Crystal; Space group; Theory; E − E_fcc [meV atom⁻¹]
xenon (Xe); P63/mmc; SCAN+rVV10; 0.52